formula	symmetry	functional	result
Zr3Rh2	P4/mmm	r2SCAN	n(Zr 4d) per atom summed over filled states 3.0; occupied Zr 4d band centre relative to E_F -2.32 eV; n(Rh 4d) per atom summed over filled states 8.3; occupied Rh 4d band centre relative to E_F -3.21 eV
C2H10AlB5N2O10	Pc	r2SCAN+rVV10	Pugh's ductility index (B/G) 1.80; speed of sound (longitudinal) 6.13 km/s; speed of sound (transverse waves) 3.46 km/s; average elastic wave velocity v_m 3.85 km/s; Debye temperature θ_D 549 K; minimum lattice thermal conductivity κ_min 1.7 W/(m K)
CrFe2Ni9	P4/mmm	r2SCAN	CIE L* 85; a* value 1; yellowness (b*) 2; C* (CIELAB color) 2
La2YP2	P4/mbm	r2SCAN+rVV10	average net Bader charge per La atom 1.34 e; average net Bader charge per Y atom 0.99 e; average net Bader charge per P atom -1.83 e
NaB3O5	Pna21	r2SCAN	mean Bader basin volume V_Bader of Na 8.6 Å³; mean Bader basin volume V_Bader of B 1.4 Å³; mean Bader basin volume V_Bader of O 14.9 Å³
YV4Fe8	I4/mmm	r2SCAN	net magnetic moment μ 0.9 μ_B/atom
C11H17NO9Zn	P1	r2SCAN with spin–orbit coupling	r2SCAN E_g w/ SOC 3.42 eV
PdCuAg2	Pmma	r2SCAN	closest Pd–Cu contact distance 2.60 Å; closest Cu–Ag contact distance 2.75 Å; closest Pd–Ag contact distance 2.77 Å